Simulation summary

- K3ScI6 [Fm-3m, #225]: GGA-PBE mass per unit volume 3.170 g/cc, average nearest-neighbor distance 3.237 Å, unit-cell edge length a 12.46 Å, mean distance between the scandium site and the 6 closest atoms 2.886 Å
- Sn2S2SeTe [P3m1, #156]: PBE+D3(BJ) mass per unit volume 5.576 g/cc, average nearest-neighbor distance 2.705 Å, unit-cell edge length a 3.791 Å, mean distance between the tin site and the 6 closest atoms 2.724 Å